We ran GFN1-xTB (tight binding) on GeSi3C4 (space group Pmm2, #25) (under 4 GPa pressure) and found that its N(E) within ~0.2 eV of EF is 0.234 states/eV per atom.
When AlGaMgO4 (space group R3m, #160) is calculated with DFT-PBEsol, the lowest zone-center optical phonon frequency (negative if imaginary) is 129.5 cm^-1, the average high-frequency dielectric constant is 3.520, the orientationally averaged refractive index in the long-wavelength limit is 1.876 and the linear birefringence (e-ray index minus o-ray index) is 0.000.